Task: estimate the PBEsol result for the (100) surface of Ba7GaBi2O2 (I4/mmm) (7.9 Å film).
Answer: workfunction 2.47 eV

Task: estimate the PBEsol result for a (10-10)-oriented H1 N1 Sr2 surface (No. 166) (thickness t = 6.5 Å).
Answer: workfunction 1.89 eV

Task: estimate the N12 result for ZrHfO4 (I41/a).
Answer: second-order elastic constant C44 19.82 GPa and ν (Hill average) 0.355

Task: estimate the HSE06 result for the (100) surface of ScCuOS (P4/nmm) (7.2 Å film) (remark: doubtful: the cells may differ in a second way, such as a distortion that only some of them made, so their differences needn't come from the stated change).
Answer: E_surf 0.66 J/m^2

Q: What does r²SCAN give for a neutral native B interstitial (B_i) in B6 Hf1 Sc2 (No. 191) (27-atom host supercell)?
A: The DOS within ~0.4 eV of E_F is 0.173 states/eV per atom.

Q: What does HSE06 give for a Fe substitutional on Si (Fe_Si) in akimotoite (MgSiO3) (Fe doping level: 25%)?
A: The net spin magnetic moment per cell is 2 μ_B and the maximum local spin moment is 2.037 μ_B.

Q: What does r²SCAN give for a neutral Al vacancy (4-fold site) in Mg2InAl3O8 (C2/m) (28-atom cell)?
A: The average displacement of first-nearest-neighbor atoms away from the defect site is 0.225 angstrom and the maximum change in position of a host atom is 0.436 angstrom.

Task: estimate the r²SCAN result for Hg substituting for Zn in Ir3Zn2 (R-3m) (1 in 14).
Answer: DOS within ~0.4 eV of E_F 0.666 states/eV per atom